DFT results

amorphous InGaZnO4 cooled from the melt at 3 K/ps, O atom (neighbours Ga at 1.96 Å (which has 5 O), Zn at 2.04 Å (4 O), In at 2.09 Å (5 O), In at 2.47 Å (6 O)), melt-quench model no. 6, without defects, 1 eV smearing, energy calibration from the experimental ZnO peak position | LAK with a full core hole on r²SCAN geometries (remark: not checked against measurements; a learned potential made the glass) | peak cross-section of the O K-edge absorption (1st of 2 peaks) 1.14 Mb | peak cross-section of the O K-edge absorption (2nd of 2 peaks) 0.75 Mb
amorphous In-Ga-O with In:Ga = 2:1, O atom (neighbours Ga at 2.07 Å (which has 5 O), In at 2.15 Å (6 O), In at 2.23 Å (5 O), In at 2.30 Å (6 O)), melt-quench model no. 5, without defects, 1 eV smearing, energy calibration from the experimental ZnO peak position | r²SCAN with half a core hole (remark: not checked against measurements; a learned potential made the glass) | peak cross-section of the O K-edge absorption (1st of 2 peaks) 1.45 Mb | peak cross-section of the O K-edge absorption (2nd of 2 peaks) 0.72 Mb
amorphous phase of In-Ga-Zn-O with 3:2:1 cation stoichiometry, O atom (neighbours Ga at 1.80 Å (which has 4 O), In at 2.15 Å (6 O), In at 2.22 Å (6 O); 2.6 Å from the defect) at an O vacancy (charge 0; the missing O was bonded to 1 In, 2 Ga and 1 Zn; nearest metals Ga at 1.8 Å, In at 1.8 Å, Zn at 2.5 Å, Ga at 2.5 Å and Ga at 3.5 Å), broadened by 1 eV, energy scale aligned to the experimental peak of ZnO | r²SCAN with a full core hole (remark: not checked against measurements; a learned potential made the glass) | peak cross-section of the O K-edge absorption (1st of 3 peaks) 1.12 Mb | peak cross-section of the O K-edge absorption (2nd of 3 peaks) 0.95 Mb | peak cross-section of the O K-edge absorption (3rd of 3 peaks) 0.41 Mb
amorphous phase of In-Ga-Zn-O with 5:1:3 cation stoichiometry, O atom (neighbours Zn at 2.03 Å (which has 5 O), Zn at 2.06 Å (5 O), In at 2.08 Å (5 O), In at 2.32 Å (5 O)), melt-quench model no. 6, without defects, 1 eV smearing, energy calibration from the experimental ZnO peak position | r²SCAN with half a core hole (remark: not checked against measurements; a learned potential made the glass) | peak cross-section of the O K-edge absorption (1st of 5 peaks) 0.99 Mb | peak cross-section of the O K-edge absorption (2nd of 5 peaks) 0.79 Mb | peak cross-section of the O K-edge absorption (3rd of 5 peaks) 0.88 Mb | peak cross-section of the O K-edge absorption (4th of 5 peaks) 0.54 Mb | peak cross-section of the O K-edge absorption (5th of 5 peaks) 0.53 Mb
amorphous In-Ga-O with In:Ga = 1:1, O atom (neighbours Ga at 1.82 Å (which has 4 O), Ga at 1.86 Å (4 O), In at 2.15 Å (6 O)), melt-quench model no. 5, without defects, 1 eV smearing, energy calibration from the experimental ZnO peak position | r²SCAN with half a core hole (remark: not checked against measurements; a learned potential made the glass) | peak cross-section of the O K-edge absorption (1st of 2 peaks) 1.09 Mb | peak cross-section of the O K-edge absorption (2nd of 2 peaks) 0.98 Mb
amorphous In-Ga-Zn oxide (In:Ga:Zn = 2:1:3), O atom (neighbours Zn at 2.01 Å (which has 4 O), In at 2.19 Å (6 O), In at 2.21 Å (6 O), In at 2.23 Å (6 O)), defect-free, quenched sample 1, 1 eV broadening, energy scale calibrated to ZnO's measured peak | LAK with a full core hole on r²SCAN geometries (remark: not checked against measurements; a learned potential made the glass) | peak cross-section of the O K-edge absorption (1st of 3 peaks) 1.04 Mb | peak cross-section of the O K-edge absorption (2nd of 3 peaks) 0.91 Mb | peak cross-section of the O K-edge absorption (3rd of 3 peaks) 0.74 Mb
amorphous Ga-Zn-O with Ga:Zn = 5:1, O atom (neighbours Ga at 1.86 Å (which has 5 O), Ga at 1.87 Å (5 O), Ga at 2.06 Å (5 O), Zn at 2.43 Å (5 O)), melt-quench model no. 5, without defects, 1 eV smearing, energy calibration from the experimental ZnO peak position | LAK with a full core hole on r²SCAN geometries (remark: not checked against measurements; a learned potential made the glass) | peak cross-section of the O K-edge absorption (1st of 2 peaks) 1.08 Mb | peak cross-section of the O K-edge absorption (2nd of 2 peaks) 0.61 Mb